formula	space group	method	atomic volume [Å^3/atom]
AlLu2Y3O9	P31m	DFT (PBEsol)	12.7
Al4AsP3	P-43m	DFT (PBEsol)	21.0